compound & space group & system & theory & remark & result & measured \\
\hline
ordered GeS0.5Se1.5 & C2 & arsenic incorporated on the selenium sublattice (As_Se) (site 1 of 2), x_As = 16.7% & GGA-PBE & - & total spin moment per cell 1 μ_B; largest atomic spin magnetic moment 0.309 μ_B & - \\
BaO2 & Immm & neutral Ba vacancy, under -1.6% of biaxial strain in the (100) plane, 24-atom cell, O-rich & GGA-PBEsol & - & formation energy E_f 0.55 eV & - \\
ordered Hf0.75Zr0.25Se2 & P2/m & - & PBE+D3(BJ) & - & cell parameter a 6.070 Å; unit cell dimension b 7.441 Å; cell parameter along the c axis 6.445 Å & - \\
GeSi3 & P-3m1 & - & HSE & - & computed maximum bandgap in the neighbourhood of the Fermi energy 0.991 eV; computed energy of the lowest unoccupied state relative to the highest occupied state 0.991 eV & - \\
CoNiGeSi(010) surface & Pmn21 & thickness t = 5.3 Å & GGA-PBE & - & work function φ 4.71 eV & - \\
ordered InTe0.25Se0.25S0.5 & Cm & 2D sheet, 1-layer slab & PBE0@PBE & - & computed band-gap energy 2.81 eV & - \\
MnFeNi & P3m1 & neutral Ni vacancy, 27-atom cell & GGA-PBEsol & doubtful: the cells may be in different spin or electronic states, so their differences needn't come from the stated change & DOS within ~0.4 eV of E_F 1.394 states/eV per atom & - \\
ordered Cd0.8Hg0.2S0.2Se0.8 & R3m & - & GGA-PBEsol & - & elastic modulus C44 13.16 GPa; Poisson's ratio (Hill) 0.372; aggregate compressional wave velocity V_P 3.504 km/s; polycrystalline shear wave velocity 1.584 km/s; Debye temperature derived from elastic moduli 175.8 K & - \\
silicon(IV) oxide (SiO2) & C2221 & - & DFT-LDA & - & heat of formation -3.03 eV per atom & SiO2 (α): formation enthalpy -910.7 kJ/mol, or -3.146 eV/atom (single crystal, 298.15 K, calorimetry) \\
KBi2 & I41/amd & under +3.6% of biaxial strain in the (001) plane & PBEsol+D3(BJ) & doubtful & DOS within ~0.4 eV of E_F 0.496 states/eV per atom & - \\
Zr2Ag & I4/mmm & (001) surface, 11.9 Å film & GGA-PBEsol & - & avg. NN distance r_NN 2.961 Å; slab thickness between the outermost nuclei 9.680 Å; shortest interatomic contact 2.954 Å & - \\
TiVO4 & Pmn21 & - & GGA-PBE & - & atomic volume 16.6 Å³/atom & - \\
Ag3Cd & P63/mmc & - & GGA-PBEsol & doubtful & DOS within ~0.4 eV of E_F 0.338 states/eV per atom & - \\
Ca2CuO3 & - & (001) film, about 12 Å thick & PBE+D3(BJ) & - & work function φ 2.74 eV & - \\
Ti2PdZn & P4mm & - & GGA-PBE & - & lowest optical phonon frequency at Γ (imaginary shown as negative) 146.6 cm^-1 & - \\
SrBiO2Cl(100) surface & Cmcm & thickness t = 5.7 Å & r2SCAN+D3(BJ) & - & E_vac − E_CBM 3.51 eV & - \\
PdAu2 & - & slab model of the (001) surface, thickness ≈ 12 Å, Ag substituted for the outermost Au & DFT-LDA & - & DOS within ~0.2 eV of E_F 0.407 states/eV per atom & - \\
elemental silicon (Si) & C2/m & (001) slab, 14.1 Å slab, dangling bonds saturated with H & revPBE & - & E_vac − E_CBM 3.92 eV & - \\
Al3Ag & - & slab model of the (111) surface, thickness ≈ 9 Å, Ga substituted for the outermost Ag & GGA-PBEsol & - & work function φ 3.97 eV & - \\
ordered Zr1.5Ti0.5N(010) surface & Amm2 & thickness t = 7.7 Å & PET-MAD-S 1.6 (machine-learned potential) & - & surface formation energy 2.38 J/m2 & - \\
CeCu2Ge2(100) surface & I4/mmm & thickness t = 8.2 Å & GGA-PBEsol & - & surface formation energy 1.64 J/m2 & - \\
Sb2S3 & R-3m & sheet, 2 layers & PBE+D3 & - & E_vac − E_CBM 5.42 eV & - \\
ordered Hf0.5Zr0.5O2 & P21/m & - & GGA-PBEsol & - & heat of formation -3.57 eV per atom & - \\
YTaSi2 & Pmc21 & - & r²SCAN & - & DOS within ~0.4 eV of E_F 0.301 states/eV per atom & - \\